Calculated properties

Ca2PN3 (Cmce) was studied in hybrid DFT (HSE06), where its theoretical E_g (direct) equals 3.924 eV and its median optical transition energy equals 9.174 eV. Within DFT (PBEsol), CsTlCd2Sb2 (P-3m1) is found to have a V/N of 32.7 Å^3/atom. Within hybrid DFT (HSE06), PbCd3S4 (Pm) is found to have a theoretical E_g (direct) of 2.660 eV and a median optical transition energy of 6.268 eV. Within PET-OMat-S (machine-learned potential), Al5Ag (Pmma) is found to have a V/N of 17.0 Å^3/atom.